Calculated properties

a slab model of the orthorhombic Pbcn ZrO2 (010) surface (free-standing, 6 cation layers) (indexing cell 5.0 Å × 5.6 Å × 5.2 Å, H2O uptake of 1 per 26 Å² per side) was studied in LDA on r2SCAN+rVV10 geometries (remark: the same calculation in r2SCAN+rVV10 missed its lab check; the Pbcn crystal isn't quite a minimum; the bare film is only metastable; it may have no barrier to the lower form; only metastable), where its energy of adsorption on the initially bare film, per H2O (negative when energetically favoured) equals -3.371 eV.

a slab model of the antipolar orthorhombic Pbca Hf0.5Zr0.5O2 (010) surface (free-standing, 6 cation layers) (indices defined for lattice constants 10.0, 5.2, 5.1 Å, hafnium and zirconium occupying alternate planes, double-sided adsorption with 2 H2O per side in a 51 Å² cell) was studied in PBEsol on r2SCAN+rVV10 geometries (remark: the same calculation in r2SCAN+rVV10 missed its lab check; the bare film is only metastable), where its energy of adsorption on the initially bare film, per H2O (negative when energetically favoured) equals -2.088 eV.

an isolated slab with 8 metal-atom layers built from bulk ferroelectric Pca21 HfO2 in the (011) orientation (polar axis along c, 3 H2O adsorbed on each surface per 37 Å² cell) was studied in one-shot HSE06 on r2SCAN+rVV10 orbitals and geometries (remark: the same calculation in r2SCAN+rVV10 missed its lab check; includes the effect of the field from its faces' net charge; the bare film is only metastable), where its energy of adsorption on the initially bare film, per H2O (negative when energetically favoured) equals -1.269 eV.